Computed values

Ca4HoO(BO3)3 [Cm] | DFT-r2SCAN | K/μ: 2.45 | longitudinal wave velocity: 6.65 km s⁻¹ | transverse wave speed c_T: 3.42 km s⁻¹ | average sound speed v_avg: 3.83 km s⁻¹ | T_D: 494 K | minimum phonon thermal conductivity: 1.4 W/m·K
trititanium pentoxide [P1] | r2SCAN+U | K/μ: 2.74 | longitudinal wave velocity: 8.25 km s⁻¹ | transverse wave speed c_T: 4.09 km s⁻¹ | average sound speed v_avg: 4.59 km s⁻¹ | T_D: 600 K | minimum phonon thermal conductivity: 1.8 W/m·K
Au2Se [P4/nmm] | r2SCAN+rVV10 | K/μ: 2.60 | longitudinal wave velocity: 2.18 km s⁻¹ | transverse wave speed c_T: 1.10 km s⁻¹ | average sound speed v_avg: 1.23 km s⁻¹ | T_D: 127 K | minimum phonon thermal conductivity: 0.29 W/m·K
PbC4NH5S2 [P-1] | DFT-r2SCAN | K/μ: 1.55 | longitudinal wave velocity: 2.90 km s⁻¹ | transverse wave speed c_T: 1.71 km s⁻¹ | average sound speed v_avg: 1.89 km s⁻¹ | T_D: 238 K | minimum phonon thermal conductivity: 0.63 W/m·K
Ti4CAs2P [P-3m1] | DFT-r2SCAN (remark: metallic, and in good metals electrons carry most of the heat) | K/μ: 1.55 | longitudinal wave velocity: 7.35 km s⁻¹ | transverse wave speed c_T: 4.33 km s⁻¹ | average sound speed v_avg: 4.80 km s⁻¹ | T_D: 583 K | minimum phonon thermal conductivity: 1.5 W/m·K
TmPtSi [Pnma] | DFT-r2SCAN (remark: metallic, and in good metals electrons carry most of the heat) | K/μ: 2.11 | longitudinal wave velocity: 4.49 km s⁻¹ | transverse wave speed c_T: 2.42 km s⁻¹ | average sound speed v_avg: 2.70 km s⁻¹ | T_D: 307 K | minimum phonon thermal conductivity: 0.76 W/m·K
CuInTiSe3 [P21/m] | DFT-r2SCAN | K/μ: 1.99 | longitudinal wave velocity: 3.28 km s⁻¹ | transverse wave speed c_T: 1.80 km s⁻¹ | average sound speed v_avg: 2.01 km s⁻¹ | T_D: 212 K | minimum phonon thermal conductivity: 0.48 W/m·K
Y4Ir3Ag [P4/mmm] | DFT-r2SCAN (remark: metallic, and in good metals electrons carry most of the heat) | K/μ: 3.58 | longitudinal wave velocity: 3.97 km s⁻¹ | transverse wave speed c_T: 1.79 km s⁻¹ | average sound speed v_avg: 2.02 km s⁻¹ | T_D: 219 K | minimum phonon thermal conductivity: 0.56 W/m·K
ordered Mg0.5Zn2.5Zr2 [P4/mmm] | DFT-r2SCAN (remark: metallic, and in good metals electrons carry most of the heat) | K/μ: 2.50 | longitudinal wave velocity: 4.78 km s⁻¹ | transverse wave speed c_T: 2.44 km s⁻¹ | average sound speed v_avg: 2.73 km s⁻¹ | T_D: 310 K | minimum phonon thermal conductivity: 0.78 W/m·K
MoPd4Pt5 [P4/mmm] | DFT-r2SCAN (remark: metallic, and in good metals electrons carry most of the heat) | K/μ: 3.16 | longitudinal wave velocity: 4.51 km s⁻¹ | transverse wave speed c_T: 2.13 km s⁻¹ | average sound speed v_avg: 2.40 km s⁻¹ | T_D: 289 K | minimum phonon thermal conductivity: 0.80 W/m·K
FeMo2Te4 [P1] | r2SCAN+rVV10 (remark: metallic, and in good metals electrons carry most of the heat) | K/μ: 2.32 | longitudinal wave velocity: 2.99 km s⁻¹ | transverse wave speed c_T: 1.57 km s⁻¹ | average sound speed v_avg: 1.75 km s⁻¹ | T_D: 179 K | minimum phonon thermal conductivity: 0.40 W/m·K
ZrTi2NiPd3As4 [Pm] | DFT-r2SCAN (remark: metallic, and in good metals electrons carry most of the heat) | K/μ: 2.38 | longitudinal wave velocity: 5.27 km s⁻¹ | transverse wave speed c_T: 2.74 km s⁻¹ | average sound speed v_avg: 3.07 km s⁻¹ | T_D: 357 K | minimum phonon thermal conductivity: 0.92 W/m·K